Calculated properties

Ta2Se (#129), r2SCAN structure | r2SCAN+SOC + Boltzmann transport with a constant relaxation time (remark: the same calculation in r2SCAN missed its lab check on Hall coefficients for a constant mean free path; without dispersion, so weakly bound layers or chains may lie too far apart; the mean Hall coefficient's sign depends on the scattering that is assumed; so anisotropic that a polycrystal's value can lie far from the mean) | ordinary low-field Hall coefficient R_H for B ∥ a at 295 K (negative for electrons): -4.29 ×10⁻¹⁰ m³/C | low-field ordinary Hall coefficient R_H at 295 K for B ∥ c: 17.7 ×10⁻¹⁰ m³/C | orientationally averaged weak-field ordinary Hall coefficient at 295 K: 3.03 ×10⁻¹⁰ m³/C
NbIr3 (Pm-3m) | PBEsol + Boltzmann transport with electron-phonon scattering (remark: the same calculation in r2SCAN missed its lab check on Hall coefficients for a constant mean free path) | ordinary low-field Hall coefficient R_H at 295 K (negative for electrons): 5.46 ×10⁻¹⁰ m³/C | lattice-scattering-limited Hall mobility at 295 K: 72 cm²/Vs
Lu4Ru7Ge6 (#229), r2SCAN structure | PBEsol + Boltzmann transport with a constant relaxation time (remark: the same calculation in r2SCAN missed its lab check on Hall coefficients for a constant mean free path; the mean Hall coefficient's sign depends on the scattering that is assumed) | ordinary low-field Hall coefficient R_H at 295 K (negative for electrons): -5.11 ×10⁻¹⁰ m³/C
ZrBi2 (#58), r2SCAN structure, axes c < a < b | r2SCAN + Boltzmann transport with a constant relaxation time (remark: this method missed its lab check on Hall coefficients for a constant mean free path; without dispersion, so weakly bound layers or chains may lie too far apart; the mean Hall coefficient's sign depends on the scattering that is assumed; so anisotropic that a polycrystal's value can lie far from the mean) | ordinary low-field Hall coefficient R_H for B ∥ a at 295 K (negative for electrons): -11.4 ×10⁻¹⁰ m³/C | ordinary low-field Hall coefficient R_H for B ∥ b at 295 K (negative for electrons): -22.6 ×10⁻¹⁰ m³/C | low-field ordinary Hall coefficient R_H at 295 K for B ∥ c: -33.9 ×10⁻¹⁰ m³/C | orientationally averaged weak-field ordinary Hall coefficient at 295 K: -22.6 ×10⁻¹⁰ m³/C
Zr4Al3 (P6/mmm), r2SCAN structure | HSE06 + Boltzmann transport with a constant relaxation time (remark: the same calculation in r2SCAN missed its lab check on Hall coefficients for a constant mean free path; may not be converged) | ordinary low-field Hall coefficient R_H for B ∥ a at 295 K (negative for electrons): 0.597 ×10⁻¹⁰ m³/C | low-field ordinary Hall coefficient R_H at 295 K for B ∥ c: 6.29 ×10⁻¹⁰ m³/C | orientationally averaged weak-field ordinary Hall coefficient at 295 K: 2.50 ×10⁻¹⁰ m³/C
PtTe (#166), r2SCAN structure | r2SCAN + Boltzmann transport with a constant relaxation time (remark: this method missed its lab check on Hall coefficients for a constant mean free path; without dispersion, so weakly bound layers or chains may lie too far apart) | ordinary low-field Hall coefficient R_H for B ∥ a at 295 K (negative for electrons): 1.62 ×10⁻¹⁰ m³/C | low-field ordinary Hall coefficient R_H at 295 K for B ∥ c: 2.00 ×10⁻¹⁰ m³/C | orientationally averaged weak-field ordinary Hall coefficient at 295 K: 1.75 ×10⁻¹⁰ m³/C
CsHg2 (#74), r2SCAN structure, axes a < b < c | LAK + Boltzmann transport with a constant relaxation time (remark: the same calculation in r2SCAN missed its lab check on Hall coefficients for a constant mean free path; a component's sign depends on the scattering that is assumed) | ordinary low-field Hall coefficient R_H for B ∥ a at 295 K (negative for electrons): -7.29 ×10⁻¹⁰ m³/C | ordinary low-field Hall coefficient R_H for B ∥ b at 295 K (negative for electrons): -7.84 ×10⁻¹⁰ m³/C | low-field ordinary Hall coefficient R_H at 295 K for B ∥ c: -3.14 ×10⁻¹⁰ m³/C | orientationally averaged weak-field ordinary Hall coefficient at 295 K: -6.09 ×10⁻¹⁰ m³/C
Rb2Zn5Sb4 (Cmcm), r2SCAN structure, axes b < a < c | r2SCAN+SOC + Boltzmann transport with a constant mean free path (remark: the same calculation in r2SCAN missed its lab check; without dispersion, so weakly bound layers or chains may lie too far apart; its Fermi surface is small, so slight doping could change this greatly; it has a gap, or nearly one, in some functional, so may be no metal; a component's sign depends on the scattering that is assumed; so anisotropic that a polycrystal's value can lie far from the mean) | ordinary low-field Hall coefficient R_H for B ∥ a at 295 K (negative for electrons): -38.1 ×10⁻¹⁰ m³/C | ordinary low-field Hall coefficient R_H for B ∥ b at 295 K (negative for electrons): -201 ×10⁻¹⁰ m³/C | low-field ordinary Hall coefficient R_H at 295 K for B ∥ c: 155 ×10⁻¹⁰ m³/C | orientationally averaged weak-field ordinary Hall coefficient at 295 K: -28.2 ×10⁻¹⁰ m³/C
PdBi (#14), r2SCAN structure, axes a < c < b | r2SCAN+SOC + Boltzmann transport with a constant mean free path (remark: the same calculation in r2SCAN missed its lab check) | orientationally averaged weak-field ordinary Hall coefficient at 295 K: 1.30 ×10⁻¹⁰ m³/C
SrAu3Ge (#129), r2SCAN structure | r2SCAN + Boltzmann transport with a constant mean free path (remark: this method missed its lab check) | ordinary low-field Hall coefficient R_H for B ∥ a at 295 K (negative for electrons): -3.38 ×10⁻¹⁰ m³/C | low-field ordinary Hall coefficient R_H at 295 K for B ∥ c: -1.97 ×10⁻¹⁰ m³/C | orientationally averaged weak-field ordinary Hall coefficient at 295 K: -2.91 ×10⁻¹⁰ m³/C
Heusler YAu2In, r2SCAN structure | LAK + Boltzmann transport with a constant mean free path (remark: the same calculation in r2SCAN missed its lab check; the mean Hall coefficient's sign depends on the scattering that is assumed) | ordinary low-field Hall coefficient R_H at 295 K (negative for electrons): 1.22 ×10⁻¹⁰ m³/C
CrB4 (chromium tetraboride) (#71), r2SCAN structure, axes a < b < c | r2SCAN + Boltzmann transport with a constant mean free path (remark: this method missed its lab check; the lattice has imaginary phonons at 295 K in one or more functionals; the bands' parts of the mean Hall coefficient nearly cancel, so unequal scattering could change even its sign; so anisotropic that a polycrystal's value can lie far from the mean) | ordinary low-field Hall coefficient R_H for B ∥ a at 295 K (negative for electrons): 6.69 ×10⁻¹⁰ m³/C | ordinary low-field Hall coefficient R_H for B ∥ b at 295 K (negative for electrons): -3.39 ×10⁻¹⁰ m³/C | low-field ordinary Hall coefficient R_H at 295 K for B ∥ c: -21.4 ×10⁻¹⁰ m³/C | orientationally averaged weak-field ordinary Hall coefficient at 295 K: -6.04 ×10⁻¹⁰ m³/C
SrMgPt (#62), r2SCAN structure, axes b < a < c | r2SCAN + Boltzmann transport with a constant relaxation time (remark: this method missed its lab check on Hall coefficients for a constant mean free path; the mean Hall coefficient's sign depends on the scattering that is assumed) | ordinary low-field Hall coefficient R_H for B ∥ a at 295 K (negative for electrons): -0.490 ×10⁻¹⁰ m³/C | ordinary low-field Hall coefficient R_H for B ∥ b at 295 K (negative for electrons): 4.86 ×10⁻¹⁰ m³/C | low-field ordinary Hall coefficient R_H at 295 K for B ∥ c: -0.602 ×10⁻¹⁰ m³/C | orientationally averaged weak-field ordinary Hall coefficient at 295 K: 1.26 ×10⁻¹⁰ m³/C
Hf2S (dihafnium sulfide) (#194), r2SCAN structure | HSE06 + Boltzmann transport with a constant relaxation time (remark: the same calculation in r2SCAN missed its lab check on Hall coefficients for a constant mean free path) | ordinary low-field Hall coefficient R_H for B ∥ a at 295 K (negative for electrons): -14.9 ×10⁻¹⁰ m³/C | low-field ordinary Hall coefficient R_H at 295 K for B ∥ c: 2.53 ×10⁻¹⁰ m³/C | orientationally averaged weak-field ordinary Hall coefficient at 295 K: -9.07 ×10⁻¹⁰ m³/C
BaPt4Ge12 (#204), r2SCAN structure | r2SCAN + Boltzmann transport with a constant relaxation time (remark: this method missed its lab check on Hall coefficients for a constant mean free path) | ordinary low-field Hall coefficient R_H at 295 K (negative for electrons): 3.37 ×10⁻¹⁰ m³/C
Ta3Ga2 (#127), r2SCAN structure | r2SCAN+SOC + Boltzmann transport with a constant relaxation time (remark: the same calculation in r2SCAN missed its lab check on Hall coefficients for a constant mean free path; so anisotropic that a polycrystal's value can lie far from the mean) | ordinary low-field Hall coefficient R_H for B ∥ a at 295 K (negative for electrons): 3.07 ×10⁻¹⁰ m³/C | low-field ordinary Hall coefficient R_H at 295 K for B ∥ c: -1.09 ×10⁻¹⁰ m³/C | orientationally averaged weak-field ordinary Hall coefficient at 295 K: 1.68 ×10⁻¹⁰ m³/C
Au4Al (#198), r2SCAN structure | HSE06 + Boltzmann transport with a constant relaxation time (remark: the same calculation in r2SCAN missed its lab check on Hall coefficients for a constant mean free path; the mean Hall coefficient's sign depends on the scattering that is assumed) | ordinary low-field Hall coefficient R_H at 295 K (negative for electrons): -2.11 ×10⁻¹⁰ m³/C
ZrNiP2 (#129), r2SCAN structure | r2SCAN + Boltzmann transport with a constant relaxation time (remark: this method missed its lab check on Hall coefficients for a constant mean free path; a component's sign depends on the scattering that is assumed; so anisotropic that a polycrystal's value can lie far from the mean) | ordinary low-field Hall coefficient R_H for B ∥ a at 295 K (negative for electrons): -3.55 ×10⁻¹⁰ m³/C | low-field ordinary Hall coefficient R_H at 295 K for B ∥ c: -3.58 ×10⁻¹⁰ m³/C | orientationally averaged weak-field ordinary Hall coefficient at 295 K: -3.56 ×10⁻¹⁰ m³/C
Mo2As3 (#12), r2SCAN structure, axes b < c < a | r2SCAN+SOC + Boltzmann transport with a constant mean free path (remark: the same calculation in r2SCAN missed its lab check; a component's sign depends on the scattering that is assumed; so anisotropic that a polycrystal's value can lie far from the mean) | orientationally averaged weak-field ordinary Hall coefficient at 295 K: 4.41 ×10⁻¹⁰ m³/C
Nb5B6 (#65), r2SCAN structure, axes a < c < b | HSE06 + Boltzmann transport with a constant mean free path (remark: the same calculation in r2SCAN missed its lab check) | ordinary low-field Hall coefficient R_H for B ∥ a at 295 K (negative for electrons): -5.29 ×10⁻¹⁰ m³/C | ordinary low-field Hall coefficient R_H for B ∥ b at 295 K (negative for electrons): -2.69 ×10⁻¹⁰ m³/C | low-field ordinary Hall coefficient R_H at 295 K for B ∥ c: -0.717 ×10⁻¹⁰ m³/C | orientationally averaged weak-field ordinary Hall coefficient at 295 K: -2.90 ×10⁻¹⁰ m³/C
NaCl-type zirconium monophosphide, r2SCAN structure | r2SCAN + Boltzmann transport with a constant relaxation time (remark: this method missed its lab check on Hall coefficients for a constant mean free path) | ordinary low-field Hall coefficient R_H at 295 K (negative for electrons): -2.07 ×10⁻¹⁰ m³/C
PdSbSe (P213), r2SCAN structure | r2SCAN + Boltzmann transport with a constant mean free path (remark: this method missed its lab check; the mean Hall coefficient's sign depends on the scattering that is assumed) | ordinary low-field Hall coefficient R_H at 295 K (negative for electrons): 4.97 ×10⁻¹⁰ m³/C
HfAu (P4/nmm), r2SCAN structure | PBEsol + Boltzmann transport with a constant relaxation time (remark: the same calculation in r2SCAN missed its lab check on Hall coefficients for a constant mean free path; a component's sign depends on the scattering that is assumed) | ordinary low-field Hall coefficient R_H for B ∥ a at 295 K (negative for electrons): -1.03 ×10⁻¹⁰ m³/C | low-field ordinary Hall coefficient R_H at 295 K for B ∥ c: 1.57 ×10⁻¹⁰ m³/C | orientationally averaged weak-field ordinary Hall coefficient at 295 K: -0.160 ×10⁻¹⁰ m³/C
1T-TiTe2 (P-3m1) | r2SCAN + Boltzmann transport with electron-phonon scattering (remark: this method missed its lab check on Hall coefficients for a constant mean free path; without dispersion, so weakly bound layers or chains may lie too far apart; the lattice has imaginary phonons at 295 K in one or more functionals; so anisotropic that a polycrystal's value can lie far from the mean; the functionals disagree on the Hall coefficient's sign) | ordinary low-field Hall coefficient R_H for B ∥ a at 295 K (negative for electrons): -29.9 ×10⁻¹⁰ m³/C | low-field ordinary Hall coefficient R_H at 295 K for B ∥ c: 8.01 ×10⁻¹⁰ m³/C | orientationally averaged weak-field ordinary Hall coefficient at 295 K: -17.2 ×10⁻¹⁰ m³/C | lattice-scattering-limited Hall mobility at 295 K based on averages over directions: 16 cm²/Vs